With DD-PBE0 on HSE06 geometries, we obtain for Mg on Hf's site next to N on O's site in HfZrO4 in Pc (polar orthorhombic phase, Hf and Zr in alternate (001) planes, charge +2, spin 1/2, on the O site with 2 Hf and 1 Zr at a mean 2.11 Å, about C1 symmetry, nucleus: Mg with 6 O at 1.93 to 2.33 Å and 1 N at 2.30 Å, part of the defect, 2.3 Å from the atom with the most spin) a quadrupole coupling eQVzz/h of ²⁵Mg of 12.3 MHz and a net spin on the atom (in its Voronoi cell) of 0.004 electrons.

Calculations on the Li_Mg-Li_Mg complex in MgO (magnesium monoxide) in Fm-3m (charge -1, spin 1/2, about C2v symmetry, nucleus: Mg with 6 O at 2.09 to 2.17 Å, 4.59 Å from the atom with the most spin, mean of 2 alike) with PBEsol on HSE06 geometries (remark: HSE06, which gave the structure, may spread the hole too far) yield a quadrupole coupling eQVzz/h of ²⁵Mg of 2.10 MHz and a net spin on the atom (in its Voronoi cell) of 0.001 electrons.

With DD-PBE0 on HSE06 geometries, we obtain for the Ge_Zr-Mg_Zr complex in monoclinic zirconium(IV) oxide in P2_1/c (charge -1, spin 1/2, about C1 symmetry, nucleus: Mg with 6 O at 2.07 to 2.32 Å, part of the defect, 2.91 Å from the atom with the most spin) (remark: this charge is never the stable one) a quadrupole coupling eQVzz/h of ²⁵Mg of 8.37 MHz and a net spin on the atom (in its Voronoi cell) of 0.002 electrons.

With r²SCAN on HSE06 geometries, we obtain for the Mg_Ti-V_O complex in rutile titanium(IV) oxide in P4_2/mnm (charge -1, spin 1/2, about C1 symmetry, nucleus: Mg with 5 O at 1.95 to 2.04 Å, part of the defect, 3.38 Å from the atom with the most spin) a quadrupole coupling eQVzz/h of ²⁵Mg of 11.1 MHz and a net spin on the atom (in its Voronoi cell) of 0.000 electrons.

With r²SCAN on HSE06 geometries, we obtain for the Mg_Al-Zn_Al complex in w-aluminium nitride (charge 0, spin 1, about Cs symmetry, nucleus: Mg with 4 N at 2.00 to 2.06 Å, part of the defect, 2.06 Å from the atom with the most spin) a quadrupole coupling eQVzz/h of ²⁵Mg of 8.07 MHz and a net spin on the atom (in its Voronoi cell) of 0.006 electrons.

Calculations on the point defect Mg_i in elemental silicon-I (charge +1, spin 1/2, about Td symmetry, nucleus: Mg with 10 Si at 2.50 to 2.78 Å, part of the defect and with the most spin) with PBEsol on HSE06 geometries (remark: probably depends on the cell's size; sensitive to the k-mesh) yield a quadrupole coupling eQVzz/h of ²⁵Mg of 0.00 MHz and a net spin on the atom (in its Voronoi cell) of 0.081 electrons.

With HSE06, we obtain for the Mg_Ga-O_P complex in cubic gallium monophosphide (charge -1, spin 1/2, about Cs symmetry, nucleus: Mg with 1 O at 2.00 Å and 3 P at 2.53 to 2.54 Å, part of the defect, 3.41 Å from the atom with the most spin) a quadrupole coupling eQVzz/h of ²⁵Mg of -9.61 MHz, a field-gradient asymmetry η of 0.06, a net spin on the atom (in its Voronoi cell) of 0.041 electrons, a net s spin on the atom (in its PAW sphere) of 0.001 electrons and a net p spin on the atom (in its PAW sphere) of 0.002 electrons.

Calculations on the C_B-Mg_B complex in hexagonal boron nitride (at the measured lattice, charge +1, spin 1/2, about C1 symmetry, nucleus: Mg with 4 N at 1.94 to 2.14 Å, part of the defect, 1.97 Å from the atom with the most spin) with HSE06 yield a quadrupole coupling eQVzz/h of ²⁵Mg of -8.82 MHz, a field-gradient asymmetry η of 0.77, a net spin on the atom (in its Voronoi cell) of 0.001 electrons, a net s spin on the atom (in its PAW sphere) of -0.004 electrons and a net d spin on the atom (in its PAW sphere) of 0.004 electrons.

With DD-PBE0 on HSE06 geometries, we obtain for the Cl_O-Mg_Al complex in sapphire (aluminum(III) oxide) (charge +1, spin 1/2, about C1 symmetry, nucleus: Mg with 4 O at 1.86 to 2.22 Å and 1 Cl at 2.32 Å, part of the defect, 2.62 Å from the atom with the most spin) (remark: this charge is never the stable one) a quadrupole coupling eQVzz/h of ²⁵Mg of 17.3 MHz and a net spin on the atom (in its Voronoi cell) of 0.002 electrons.

Calculations on Mg on C's site next to interstitial H in C in Fd-3m (charge +1, spin 1, about C3v symmetry, nucleus: Mg with 1 H at 1.58 Å and 10 C at 1.82 to 2.59 Å, part of the defect, 1.82 Å from the atom with the most spin) with DD-PBE0 on HSE06 geometries yield a quadrupole coupling eQVzz/h of ²⁵Mg of 15.1 MHz and a net spin on the atom (in its Voronoi cell) of 0.099 electrons.